Calculated properties

We ran r2SCAN+rVV10 on TcCs2I5Cl in I4mm and found that its basal-plane hole effective mass is 0.61 mₑ and its c-axis hole effective mass is 21 mₑ.
We ran r2SCAN+U+rVV10 on KAg2MnCl8 in P-1 and found that its effective mass of holes in the [1−1−1] direction is 1.4 mₑ and its mh* at 23° from [111] is 3.6 mₑ.
We ran r2SCAN+U on MoFe2Ba3O9 in P-3m1 and found that its basal-plane hole effective mass is 1.2 mₑ and its c-axis hole effective mass is 2.3 mₑ.
When W2PrCsO8 in C2/c is calculated with r2SCAN, the effective hole mass along a direction tilted 17° from the c axis is 1.8 mₑ, the valence-band hole effective mass at an angle of 17° to the reciprocal axis a* is 5.6 mₑ and the hole eff. mass (b direction) is 10 mₑ.